| Compound | Symmetry | Case | Theory | Remark | Calculated band gap [eV] | lab value |
|---|---|---|---|---|---|---|
| NiIrRuSi6(100) | No. 44 | d_slab = 7.8 Å | PBE | - | 0.00 | - |
| BeNaAs(11-20) | No. 194 | d_slab = 5.7 Å | HSEsol | - | 1.93 | - |
| CdI2-type MgI2 | - | atomically thin sheet, layer count 2 | HSE06+D3(BJ) | - | 4.55 | - |
| NbTaO5 | No. 26 | - | HSE06@PBE | - | 4.56 | - |
| rutile GeO2 | P42/mnm | (110) surface, 12.5 Å film | PBE+D3(BJ) | - | 1.38 | bulk GeO2 (rutile, P42/mnm): optical gap 5.35 eV (direct-allowed transition) |
| ordered GeSe0.5S0.5 | - | atomically thin sheet | HSE06@PBE | - | 1.88 | - |
| SiO2 | No. 180 | - | HSE06@PBE | - | 7.38 | SiO2 (quartz, P3121): band gap 9.0 eV (approximate) |
| ordered Cd0.2Zn0.8Te0.6Se0.4 | No. 8 | - | PBEsol | doubtful: the gap is so narrow that the bands may be crossed or inverted | 0.10 | - |